{"formula": "Rh self-diffusion along the Σ3 (111)[1-10] symmetric tilt grain boundary in fcc Rh", "xc": "RPBE", "remark": "the same calculation in r2SCAN missed its lab check", "Q along [1-10] (formation + migration) [eV]": 3.04, "Q along [11-2] (formation + migration) [eV]": 3.04, "activation energy in the easiest direction minus the bulk value [eV]": -0.40}
{"formula": "dehydrated a-SiO2 surface carrying free OH groups (1.4 per nm²) alongside strained, exposed Si atoms", "case": "C atom (in C5H5; bonded to H and 2 C, and to Si of the surface) of reacted MgCp2 (split into C5H5Mg (on O) and C5H5 (on Si)), coverage 0.69 × 10¹⁴ cm⁻²", "xc": "HSE06 ΔSCF on r2SCAN+rVV10 geometries", "remark": "its lab check passed, but had no case like this; one small patch, and a learned potential made the glass; the surface is metastable, as it has a lower form; other products may be lower", "C 1s XPS binding energy referred to the vacuum level of the surface before adsorption and calibrated to a single measured peak [eV]": 290.39}
{"formula": "Cr + Rb system (two neutral atoms in free space)", "case": "lowest-energy electronic solution found, vs. two non-interacting atoms", "xc": "scalar-relativistic CCSD(T)", "remark": "not checked against measurements; less sure, as one determinant describes the pair poorly", "pair interaction energy at an interatomic distance of 1 Å [eV]": 124.1, "pair interaction energy at an interatomic distance of 2.2 Å [eV]": 1.125, "pair interaction energy at an interatomic distance of 2.4 Å [eV]": 0.315, "pair interaction energy at an interatomic distance of 2.6 Å [eV]": -0.175, "pair interaction energy at an interatomic distance of 2.8 Å [eV]": -0.471}
{"formula": "amorphous mixed oxide of indium, gallium and zinc in the atomic proportions 1:2:1", "case": "O atom (bonded to 2 In and 2 Ga; 3.96 Å from the defect) at interstitial H (charge -1; as a hydroxyl; nearest metals Ga at 2.4 Å, In at 2.5 Å, Ga at 2.8 Å, Ga at 2.9 Å and In at 3.0 Å)", "xc": "r2SCAN", "remark": "such values missed their lab check; a learned potential made the glass; it may ionize in a larger cell; metals trap two of the electrons, and in HSE06 such forms are almost never as stable as charge +1; includes a lasting rearrangement of the glass", "¹⁷O NMR quadrupolar coupling parameter C_Q [MHz]": 3.23, "quadrupole asymmetry parameter η": 0.44}
{"formula": "germanium dangling bond with two Si back-bonds and one Ge back-bond near the SiO2/Si0.75Ge0.25(001) interface, Si0.75Ge0.25 relaxed", "case": "1.4 Å into the Si0.75Ge0.25 from interface 1, total charge 0, reaction: Ge• + H2 → Ge-H + H", "xc": "RPBE", "remark": "one path at one site in one model; the released atom ends up bonded, not free; the reactants have a lower arrangement; the same calculation in HSE06 missed its lab check", "forward reaction barrier [eV]": 1.38, "ΔE_rxn [eV]": 0.43}
{"formula": "Si(111):H with one H per top Si", "case": "etch step (*Si)3SiH + HBr(g) → (*Si)2SiHBr + *SiH (HBr breaking the Si-Si back bond), surface area of 1.15 nm² per cell", "xc": "r2SCAN+rVV10", "remark": "not checked against measurements", "adsorption energy E_ads prior to reaction, with negative values for exothermic adsorption [eV]": -0.13, "reaction energy from the separated reactants to the product [eV]": -0.03}
{"formula": "AlN(10-10) (clean surface)", "case": "Al atom (bonded to 3 C, and to N of the surface) of intact adsorbed AlMe3, coverage 1.08 × 10¹⁴ cm⁻²", "xc": "PBEsol ΔSCF on r2SCAN+rVV10 geometries", "remark": "its lab check passed, but had no case like this; its calibration, in a metal, may not carry over; at best metastable, as a reacted form is lower", "Al 2p3/2 XPS binding energy referred to the vacuum level of the surface before adsorption and calibrated to a single measured peak [eV]": 77.72}
{"formula": "fcc Rh/CsCl-type IrAl interface with (111)/(110) orientation", "case": "listed bottom to top, 10:5 surface-cell match, strain ≤ 2.7%, close-packed rows parallel", "xc": "PBEsol", "remark": "the same calculation in r2SCAN missed its lab check; an idealized interface", "adhesion work of IrAl atop Rh [J/m^2]": 4.27}
{"formula": "first intermediate in the aqueous cleavage of the Si-O bond of Si(CH3)(OH)2-OH (a cluster model of a low-k organosilicate) by HF with H3O⁺", "case": "3 further explicit waters, etchant at 1 mol/L, its parts already together, associative path; at this point: adduct", "xc": "B3LYP-D4/C-PCM", "length of the Si–O bond to the leaving group [angstrom]": 1.668, "new Si–F bond length [angstrom]": 1.707, "angle θ between the newly formed bond and the bond to the leaving group (LG) [deg]": 94}
{"formula": "polar orthorhombic (Pca21) ZrO2 with Ba on 6.25% of the cation sites and compensating vacancies on 3.12% of the O sites", "case": "(111) film at -2% biaxial strain, one quasi-random Zr30Ba2O62 cell, single domain, axis 1 the long one and 3 along the polarization as counted from fluorite", "xc": "r2SCAN", "remark": "not checked against measurements", "stiffness tensor element c44 [GPa]": 80, "stiffness tensor element c55 [GPa]": 71, "stiffness tensor element c66 [GPa]": 91}
{"formula": "the reaction SiI3OC(CH3)(CHC(CH3)(O))* → acac* + SiI3* on Ni/Si-terminated NiSi(111)", "case": "acac: acetylacetonate", "xc": "r2SCAN+rVV10//rev-vdW-DF2", "remark": "the same calculation in rev-vdW-DF2 missed its lab check; a lower, chelated state may have been missed; only an estimate, as no saddle converged", "Ea from the adsorbed reactant [eV]": 0.77}
{"formula": "Zr + Pb system (two neutral atoms in free space)", "case": "lowest state found, head-on (180° c.m. scattering), c.m. energies", "xc": "scalar-relativistic PBE0", "remark": "not checked against measurements; lacks spin-orbit coupling, which matters here", "minimum interatomic separation R_min in a collision at 1 eV [angstrom]": 2.145, "minimum interatomic separation R_min in a collision at 3 eV [angstrom]": 2.036, "minimum interatomic separation R_min in a collision at 10 eV [angstrom]": 1.821, "minimum interatomic separation R_min in a collision at 30 eV [angstrom]": 1.566, "minimum interatomic separation R_min in a collision at 100 eV [angstrom]": 1.258}
{"formula": "amorphous mixed oxide of indium, gallium and zinc in the atomic proportions 1:1:2", "case": "O atom (bonded to 1 In, 1 Ga and 2 Zn; 2.61 Å from the defect) at an O vacancy holding one H (charge -1; as H on metal; the missing O was bonded to 1 In, 1 Ga and 2 Zn; nearest metals Zn at 2.1 Å, In at 2.3 Å, Zn at 2.3 Å, Ga at 2.5 Å and Ga at 3.4 Å)", "xc": "r2SCAN", "remark": "such values missed their lab check; a learned potential made the glass; metals trap two of the electrons, and in HSE06 such forms are almost never as stable as charge +1; includes a lasting rearrangement of the glass", "¹⁷O NMR quadrupolar coupling parameter C_Q [MHz]": 2.49, "quadrupole asymmetry parameter η": 0.89}
{"formula": "In-Ga-O in the amorphous phase (In:Ga at. ratio 2:1)", "case": "O atom (bonded to 2 In and 1 Ga; to 2 In and 2 Ga without the defect; 2.52 Å from the defect) at interstitial H (charge -1; as a hydroxyl; nearest metals Ga at 2.3 Å, In at 2.6 Å, Ga at 2.7 Å, In at 3.0 Å and Ga at 3.5 Å)", "xc": "LAK on r2SCAN geometries", "remark": "such values missed their lab check; a learned potential made the glass; it may ionize in a larger cell; metals trap two of the electrons, and in HSE06 such forms are almost never as stable as charge +1; includes a lasting rearrangement of the glass", "¹⁷O NMR quadrupolar coupling parameter C_Q [MHz]": 4.83}
{"formula": "gaseous (SiH3)2O", "case": "name: disiloxane", "xc": "binary-encounter-Bethe (BEB) theory on Hartree-Fock orbitals with an ωB97M-V threshold", "remark": "not checked against measurements", "electron-impact ionisation rate coefficient for Maxwellian electrons at kT = 2 eV [m³/s]": 1.3e-16, "electron-impact ionisation rate coefficient for Maxwellian electrons at kT = 3 eV [m³/s]": 1.4e-15, "electron-impact ionisation rate coefficient for Maxwellian electrons at kT = 5 eV [m³/s]": 1.1e-14, "electron-impact ionisation rate coefficient for Maxwellian electrons at kT = 10 eV [m³/s]": 6.1e-14}
{"formula": "Na + Fe system (two neutral atoms in free space)", "case": "lowest state found, head-on (180° c.m. scattering), c.m. energies", "xc": "scalar-relativistic MP2", "remark": "not checked against measurements", "minimum interatomic separation R_min in a collision at 1 eV [angstrom]": 1.891, "minimum interatomic separation R_min in a collision at 3 eV [angstrom]": 1.668, "minimum interatomic separation R_min in a collision at 10 eV [angstrom]": 1.381, "minimum interatomic separation R_min in a collision at 30 eV [angstrom]": 1.121, "minimum interatomic separation R_min in a collision at 100 eV [angstrom]": 0.854, "minimum interatomic separation R_min in a collision at 300 eV [angstrom]": 0.614}